Calculated properties

[DFT-r2SCAN] CoNi (No. 164), (10-11) facet, thickness t = 8.2 Å: magnetic moment per atom = 1.33 μB/atom
[PET-MAD-S 1.6 (machine-learned potential)] Al₂SSeTe (No. 9): ΔH_f = -0.92 eV/atom
[DFT-r2SCAN] AgCu₅Ni (No. 160), (11-20) facet, thickness t = 6.5 Å: workfunction = 4.32 eV
[DFT-HSE06] BeCdGe2P4 (I-4), Cu substituting for Cd, 1 in 5: calculated widest band gap in the vicinity of the Fermi level = 1.592 eV, calculated ε(lowest unoccupied) − ε(highest occupied) = 0.000 eV
[HISS] MoP₄TaW₂ (No. 187), (11-20) facet, thickness t = 6.5 Å: average DOS within approximately ±0.2 eV of the Fermi level = 0.505 states/eV per atom
[DFT-PBEsol] Zr2W2C3 (R-3m), Mo substituting for W, 1 in 8: average DOS within approximately ±0.4 eV of the Fermi level = 0.315 states/eV per atom
[OFR2] Cu₂Sn₃, thin (0001)-oriented layer, about 8 Å thick, with silver in place of the outermost copper: workfunction = 3.82 eV
[DFT-HSE06] AgGaS₂ (No. 31), (010) facet, thickness t = 15.8 Å: electron affinity χ = 4.67 eV
[AM05] AlN (No. 136), (110) facet, thickness t = 16.8 Å: valence band maximum below the vacuum level = 5.62 eV; vs experiment: AlN (P63mc): ionisation energy 9.5 eV (air-exposed epitaxial film, unchanged after sputter and anneal, synchrotron ARUPS)
[DFT-HSE06] LaMg₂Pt₂ (No. 139) (remark: doubtful: it includes the strain energy of another functional's geometry): ΔH_f = -1.00 eV/atom
[DFT-HSE06] LaFeCoB2 (I-4m2), neutral Co-on-B antisite, 25-atom cell (remark: doubtful: the average over energy may be far from the value at the Fermi level itself, and can even change the other way): average DOS within approximately ±0.4 eV of the Fermi level = 0.365 states/eV per atom
[MS-PBEl] Ge₃Mo₂Si₅V₂ (No. 38): average DOS within approximately ±0.4 eV of the Fermi level = 0.353 states/eV per atom
[DFT-PBEsol] CaO₈Sr₃Zn₄ (No. 6): calculated band gap E_g = 2.17 eV
[DFT-PBEsol] CaCuMg (No. 129), (100) facet, thickness t = 12.7 Å: specific surface energy = 0.82 J/m^2
[SevenNet-0 (machine-learned potential)] TaNbC (P3m1), (11-20) surface, 6.2 Å film: specific surface energy = 2.96 J/m^2
[PBEsol+DMFT] chalcopyrite CuAlS2 (I-42d), Ni substituting for Al, 1 in 8: maximum dynamically screened moment of a d shell in the paramagnetic state = 0.497 μ_B, max. instantaneous d moment = 1.036 μ_B